Calculated properties

deprotonation of [Mn(C2H6O7P2)(H2O)4] to [Mn(C2H5O7P2)(H2O)4]⁻ and H⁺ in aqueous solution, ligand, in any protonation state: 1-hydroxyethane-1,1-diphosphonate by PBE0-D3(BJ)/SMD//B3LYP-D4 with 12 explicit outer waters (remark: the same calculation in ωB97M-V/SMD missed its lab check; the method's mean absolute error on like measurements is 2.2 log units) => acidity constant pK_a at 25 °C 4.8
ordered Hf0.5Zr0.5O2 (space group Pc, #7), hafnium-site strontium adjacent to hafnium-site scandium, polar orthorhombic phase, Hf and Zr in alternate (001) planes, charge 0, spin 1/2, about C1 symmetry, nucleus: Sr with 8 O at 2.32 to 3.12 Å, part of the defect, 2.32 Å from the atom with the most spin by HSE06 (remark: a lower, rearranged state exists) => f-electron spin density integrated over the atomic PAW sphere 0.003 electrons
a-In-Zn-O (cation ratio In:Zn = 5:1), O atom (of a hydroxyl; neighbours In at 2.10 Å (which has 4 O), In at 2.29 Å (6 O), In at 2.38 Å (6 O); H at 1.002 Å; 1.0 Å from the defect) at interstitial H (charge +1; as a hydroxyl; nearest metals In at 2.5 Å, In at 2.7 Å, In at 2.8 Å, In at 2.8 Å and In at 2.9 Å), 1 eV smearing, energy calibration from the experimental ZnO peak position by r2SCAN with a full core hole (remark: not checked against measurements; a learned potential made the glass) => cross section at the 1st of 2 maxima in the O K-edge NEXAFS spectrum 0.73 Mb, O K-edge absorption cross section at the 2nd of 2 peaks 1.48 Mb
4H-carborundum, carbon-site fluorine adjacent to silicon-site beryllium, 4H phase, S = 1/2 center at the Si h site and C k site, net charge 0 e, local symmetry close to C1 by r2SCAN on HSE06 geometries (remark: this charge is never the stable one) => total spin population on the Be atoms 0.02 electrons, total spin population on the C atoms 0.19 electrons, total spin population on the F atoms 0.11 electrons, total spin population on the Si atoms 0.68 electrons
(101)-oriented α-cristobalite SiO2 with 4.9 × 10¹⁴ surface F atoms/cm², Hf atom (bonded to 4 N, and to F of the surface) of intact adsorbed Hf(NEtMe)4, surface coverage 0.61 nm⁻² by PBEsol ΔSCF on r2SCAN+rVV10 geometries (remark: its lab check passed, but had no case like this; its calibration, in a metal, may not carry over; less sure for a transition metal in a compound) => Hf 4f7/2 binding energy (referenced to the vacuum level of the adsorbate-free surface, calibrated to one measured line) 20.98 eV
Mo(CH2CHCHCH2)3* dissociation to Mo(CH2CHCHCH2)2(CH2CHCHCH)* + H* on CH2CHCHCH2/Mo(110) with 1.7 CH2CHCHCH2 species/nm², supercell area of 1.75 nm² by optB88-vdW//rev-vdW-DF2 (remark: the same calculation in rev-vdW-DF2 missed its lab check on clean surfaces' barriers; any barrier to entering the layer is left out) => transition-state energy referenced to the vapour-phase reactant -3.38 eV
the reaction Si2H6* → SiH3SiH2* + H* on Si-terminated tetragonal MoSi2(112) precovered with 1.8 C6H6 per nm², 1.65 nm² cell by r2SCAN+rVV10//rev-vdW-DF2 (remark: the same calculation in rev-vdW-DF2 missed its lab check on clean surfaces' barriers; DFT didn't follow the whole path) => reaction barrier measured from the adsorbed reactant 0.40 eV, transition-state energy referenced to the vapour-phase reactant -0.08 eV
wurtzite zinc monoxide (space group P63mc, #186), zinc-site lithium adjacent to zinc-site silver, charge -1, spin 1/2, about Cs symmetry, nucleus: Li with 4 O at 1.92 to 2.09 Å, part of the defect, 2.87 Å from the atom with the most spin by r2SCAN on HSE06 geometries => ⁷Li isotropic hyperfine coupling constant -1.21 MHz, anisotropic ⁷Li hyperfine constant b (A∥ = a + 2b) 0.93 MHz, ⁷Li quadrupolar coupling constant CQ -0.10 MHz, spin density integrated over the atom's Voronoi cell 0.002 electrons
initially clean Al(110) with 4.4 O atoms added per nm², recoil ejection of AlO from the surface, outward-normal kick to the whole AlO group incl. shared ligands, 1 Al-Al, 3 Al-O and 1 O-Al bonds to the surface, Al 0.94 Å below the highest atom, 0.90 nm² cell, 0 K by r2SCAN molecular dynamics (remark: not checked against measurements) => estimated final outward KE of escaped Al2O following a recoil of 11.85 eV 0.48 eV, estimated final outward KE of escaped Al2O following a recoil of 12.24 eV 0.35 eV, estimated final outward KE of escaped Al2O following a recoil of 13.06 eV 0.56 eV, estimated final outward KE of escaped Al2O following a recoil of 13.78 eV 0.71 eV, estimated final outward KE of escaped Al2O following a recoil of 14.8 eV 1.82 eV
CC(O)O adsorbed on Rh(100) by r2SCAN+rVV10//rev-vdW-DF2 (remark: the same calculation in rev-vdW-DF2 missed its lab check) => E_form (ref. CH4(g), H2O(g), H2(g)) 3.39 eV
Ga vacancy point defect near the junction of GaN(0001) and Al0.25Ga0.75N lattice-coherent with it in the plane, depth 1.0 Å in GaN, interface 1 = Ga-polar (0001) GaN meeting Al0.25Ga0.75N, 4 N nearest neighbours by r²SCAN (remark: one site in one model; one charge is only metastable; the defect moves or rebonds away from this site; a broken-symmetry spin state; the same calculation in HSE06 missed its lab check) => Et − Ev (+2/+1), GaN -0.14 eV
amorphous indium gallium zinc oxide (In:Ga:Zn = 1:3:6 in atomic ratio) with interstitial oxygen, site hosting a peroxide (O–O) dimer at q = 0, O neighbours Zn at 1.92, 1.95, 2.24 Å and O neighbours Zn at 1.98, 2.10 Å, n-type limit with EF at the CBM, O chemical potential from ½O2 by r²SCAN (remark: a learned potential made the glass; not checked against measurements, and a related check on crystals missed; a single hole may be bound too weakly; one site in one model; includes a lasting rearrangement of the glass) => formation energy in charge state -1 -0.58 eV
amorphous In-Ga-Zn oxide (In:Ga:Zn = 5:1:6), O atom (bonded to 2 In and 2 Zn at 1.98 to 2.25 Å), defect-free, quenched sample 7 by HSE06 on r2SCAN geometries (remark: such values missed their lab check; a learned potential made the glass) => ¹⁷O C_Q -1.44 MHz
gas-phase proton-transfer reaction BCl3 + CH3CH2OH → BCl2OCH2CH3 + HCl by CCSD(T)//ωB97X-D3(BJ) (remark: the same calculation in ωB97M-V missed its lab check on activation energies) => Δ‡H at 298 K (singlet PES, referenced to separated reactants) 21.0 kJ mol⁻¹
amorphous oxide with a metal composition of In:Ga:Zn = 2:3:1, Ga atom (bonded to 4 O; to 5 O without the defect; 3.14 Å from the defect) at interstitial H (charge -1; as a hydroxyl; nearest metals In at 2.6 Å, Ga at 2.6 Å, In at 2.7 Å, Ga at 2.8 Å and In at 2.8 Å) by r²SCAN (remark: such values missed their lab check; a learned potential made the glass; metals trap two of the electrons, and in HSE06 such forms are almost never as stable as charge +1; includes a lasting rearrangement of the glass) => C_Q(⁷¹Ga) -15.7 MHz, ηQ 0.40
α-Al2O3(0001) hydroxylated to 15.3 bridge-bonded OH per nm², ordered monolayer of the aminosilane C15H36N2Si (O-H* + R-SiMe2(NMe2) → O-SiMe2R* + HNMe2, R = 11-aminoundecyl) by BEEF-vdW on rev-vdW-DF2 geometries (remark: this kind of calculation missed its lab check) => optimal packing density among 2.04, 2.56 and 3.41 (lowest energy per molecule) 2.04 molecules/nm²
cubic boron monoarsenide (space group F-43m, #216), boron-site niobium by HSE06 => zero-phonon line energy E_ZPL for capture of an electron by the defect with charge +1 1.13 eV
atomic B on the Al/Rh-terminated RhAl(110) surface, 1.3 B atoms/nm², most stable site by rev-vdW-DF2 => largest host-lattice atomic displacement u_max 0.10 Å, host deformation energy 0.22 eV
amorphous Ru36Al24N40, melt-quenched by r2SCAN on PBEsol geometries (remark: some light atoms bonded to each other; its elements have begun to separate, so it may depend on the cell's size; a learned potential made the glass) => DOS at the Fermi level 0.43 states/(eV atom)
gaseous SiMe3(hfac), name: (hexafluoroacetylacetonato)trimethylsilane by binary-encounter-Bethe (BEB) theory on Hartree-Fock orbitals with an ωB97M-V threshold (remark: this method missed its lab check) => σ_max (total electron-impact ionization) 25.5 Å²
gaseous Y(NEtMe)2(OH), name: bis(ethylmethylamido)(hydroxo)yttrium by binary-encounter-Bethe (BEB) theory on Hartree-Fock orbitals with an ωB97M-V threshold (remark: not checked against measurements) => σ_max (total electron-impact ionization) 27.2 Å², electron energy at which the ionization cross section peaks 76 eV
the reaction SiH2I2* → SiH2I* + I* on Si-terminated tetragonal WSi2(112) precovered with 9.6 CO per nm², 1.24 nm² cell by rev-vdW-DF2 (remark: not checked against measurements; the surface itself rearranges; the layer rearranges into a lower form than its reference; an adsorbed state may be short-lived; the layer has a lower arrangement that the search missed; the search may have missed a lower arrangement of the layer; may include a further rebuilding of the surface; the layer is metastable) => reaction energy with each species adsorbed separately -1.57 eV
amorphous Al2O3/amorphous In3GaZn2O8 heterostructure, O atom (bonded to 1 H at 0.97 Å, 1 Al at 2.08 Å, 1 Zn at 2.08 Å and 1 Ga at 2.12 Å; bonded to the added H; 0.6 Å into the amorphous In3GaZn2O8 from the interface) at Ti on In's site with added H (charge +2; 1.9 Å into the amorphous In3GaZn2O8 from the interface) in a stack by PBEsol ΔSCF on HSE06 geometries (remark: atoms' shifts narrowly missed their lab check; one small model of the interface) => O 1s XPS peak shift toward higher binding energy from the average position inside the amorphous In3GaZn2O8 before the defect is introduced 2.27 eV, initial-state part of ΔEB(O 1s) w.r.t. the mean EB of interior sites in amorphous In3GaZn2O8 with the defect absent 1.18 eV, O 1s binding energy shift arising from final-state effects, relative to the average line inside the amorphous In3GaZn2O8 in the absence of the defect 1.09 eV
a-In-Zn-O (cation ratio In:Zn = 1:1), In atom (neighbours O at 2.08, 2.17, 2.22, 2.34 and 2.36 Å; H at 1.83 Å; nearest metal Zn at 2.91 Å; 1.83 Å from the defect) at interstitial H (charge -1; as H on metal; nearest metals In at 1.8 Å, In at 1.9 Å, Zn at 2.9 Å, Zn at 3.0 Å and Zn at 3.2 Å) by HSE06 ΔSCF on r2SCAN geometries (remark: not checked against measurements; a learned potential made the glass; usually not the lowest form at this charge; without the cell's charged background, about 0.2 eV higher per unit of positive charge) => In 3d chemical shift in binding energy, referenced to the average of all In sites in the defect-free film -0.23 eV
interstitial oxygen near the interface between amorphous SiO2 and amorphous InGaZnO4 in model 2, 4.0 Å into the amorphous InGaZnO4 from interface 2, bonded to 2 In + 1 Zn at charge +2, bonded to 2 In + 1 Zn at charge -2, Fermi level at the VBM of amorphous InGaZnO4, against O2 molecules by HISS (remark: one site in one model; the defect moves or rebonds away from this site; not checked against measurements) => defect formation energy in charge state +2 -2.05 eV, defect formation energy in charge state +1 -1.15 eV, defect formation energy in charge state 0 0.52 eV
bare p(2x2) Si(100) slab with buckled Si–Si dimers, band of the torsion of CH3 bonded to N (mixed with the motion of the slab's own bonds; 3 modes per cell) at the reacting site after the step HfCp(NMe2)3 → Hf(C5H5)(NMe2)2* + NMe2*, 1.2 nm² surface cell by PBEsol (remark: not checked against measurements; the product may have lower forms; less sure, as it couples to atoms that were held; rough, from few k-points) => IIR per cell (in-plane, x + y) 69 km/mol
Ge adsorbed on free-standing single-layer 2H-MoTe2 by HSE06 (remark: such values missed their lab check) => (+/2+) thermodynamic transition level above the valence band edge 0.23 eV, (+/2+) thermodynamic transition level below the conduction band edge 1.34 eV, defect level ε(+2/+1) with respect to the vacuum level -4.99 eV, (0/+) thermodynamic transition level above the valence band edge 0.60 eV, donor ionization energy (0/+) 0.97 eV, defect level ε(+1/0) with respect to the vacuum level -4.61 eV
β-Si3N4(0001) slab capped with 6.0 OH/nm² and 6.0 NH/nm², etch step (*N)2(*NH)Si(OH) + H2O(g) + H2O(g) → (*N)2Si(OH)2···*NH2 + H2O(g) (H2O adding across the Si-N back bond (to *NH), with a second H2O as the proton's relay), cell area 1.50 nm² by r2SCAN+rVV10 (remark: this method missed its lab check on barriers; a higher saddle may lie on the way; the surface is metastable, as it has a lower form) => energy barrier from the adsorbed reactants to the transition state 2.88 eV, transition state energy ETS referenced to the free reactants 1.55 eV, transition-state energy relative to the adsorbed products 1.20 eV
reaction AlH(CH3)2Cl(a) + Cu(a) → AlH(CH3)Cl(a) + Cu(CH3)(a) on Al/Cu-terminated (101) θ-CuAl2 by rev-vdW-DF2 (remark: this method missed its lab check; a bond is so stretched that an adsorbate may be little more than its pieces; the saddle is only one stage's, and another may be higher; the barrier may be far too high, as the path may not begin at the reactant's lowest pose; DFT didn't follow the whole path) => ETS − EIS, with the reactants adsorbed separately as the initial state 0.86 eV
alpha-quartz GeO2 (space group P3121), P on Ge's site next to Y on Ge's site, charge 0, C1 symmetry, local vibrational mode: the 5th highest of 9, in a phonon gap by r²SCAN => vibration angle of the defect's P atom with respect to the c-axis 55 deg
amorphous oxide with a metal composition of In:Ga:Zn = 2:1:1, Zn atom (bonded to 5 O; to 4 O without the defect; 3.57 Å from the defect) at an O vacancy holding one H (charge -1; as H on metal; the missing O was bonded to 3 In and 1 Zn; nearest metals In at 1.8 Å, In at 2.1 Å, Zn at 2.2 Å, In at 2.3 Å and Ga at 3.2 Å) by HSE06 on r2SCAN geometries (remark: such values missed their lab check; a learned potential made the glass; it may ionize in a larger cell; metals trap two of the electrons, and in HSE06 such forms are almost never as stable as charge +1) => ⁶⁷Zn quadrupolar coupling constant C_Q -31.6 MHz
lone Zn atom adsorbed on H-covered Ge(100)-2×1 (two H per dimer, one on each Ge atom) by rev-vdW-DF2 (remark: the same calculation in r2SCAN+rVV10 missed its lab check on metal adatoms) => adsorption energy relative to the free atom (negative = bound) -0.187 eV